DFT results

Calculations on Zn7Ag (space group P-6m2) with DFT (r2SCAN) (remark: doubtful: the cell and its end members may not have kept one structure) yield a ΔH_mix from the P63/mmc end members Zn and Ag of -17.55 meV per atom.